Computed values

NF3 adsorbed on the clean Al(111) surface (coverage 0.91 per nm², intact) was studied in r²SCAN+rVV10 (remark: at best metastable, as a reacted form is lower in r2SCAN+rVV10), where its change in work function on adsorption (ΔΦ) equals -0.13 eV.
Within rev-vdW-DF2, Ta(HI)NI3 adsorbed on (10-11)-oriented ε-TaN terminated by nitrogen atoms (remark: some starts fell apart, so it may be short-lived) is found to have an adsorption-induced work function change at a coverage of one adsorbate per 1.12 nm² of -0.49 eV.
CHC* on Al3Ti(110) (Al-terminated) with 10.7 C per nm² pre-adsorbed (1.4 nm² cell) was studied in rev-vdW-DF2 (remark: the surface itself rearranges; the layer rearranges into a higher form than its reference, and a lower one may exist; the layer has a lower arrangement that the search missed; may include a further rebuilding of the surface), where its ΔΦ_ads equals -0.10 eV and its highest adsorbate normal-mode frequency (harmonic approximation) equals 3025 1/cm.
C2H4 adsorbed on bare Ti(0001) (coverage 0.84 per nm², intact) was studied in r²SCAN+rVV10 (remark: the slab's magnetism is unchecked; the slab's magnetism is probably much exaggerated; at best metastable, as a reacted form is lower in r2SCAN+rVV10), where its change in work function on adsorption (ΔΦ) equals -0.27 eV and its absolute net spin population of the adsorbate from Hirshfeld analysis equals 0.26 μ_B.